Crystal; Symmetry; Theory; Result
TiSc5N6; C2/m, #12; r2SCAN; "product of λ and the phonons' mean square energy in r2SCAN 667 meV²; logarithmic mean energy of the phonons that couple in r2SCAN 45.4 meV"
Zn6Nd2Ge3; P-62m, #189; r2SCAN; "product of λ and the phonons' mean square energy in r2SCAN 53 meV²; logarithmic mean energy of the phonons that couple in r2SCAN 12.8 meV"
Ca6SrLi6; Immm, #71; r2SCAN; "product of λ and the phonons' mean square energy in r2SCAN 67 meV²; logarithmic mean energy of the phonons that couple in r2SCAN 12.9 meV"
InSc4Se6; Cmcm, #63; r2SCAN; "product of λ and the phonons' mean square energy in r2SCAN 94 meV²; logarithmic mean energy of the phonons that couple in r2SCAN 15.9 meV"
Al3ReTm2; P63/mmc, #194; r2SCAN; "product of λ and the phonons' mean square energy in r2SCAN 150 meV²; logarithmic mean energy of the phonons that couple 16.5 meV"